Simulation summary

Q: What does r²SCAN give for Be$_3$AlN$_3$ (P6$_3$/mmc)?
A: The enthalpy of formation is -1.3 eV per atom.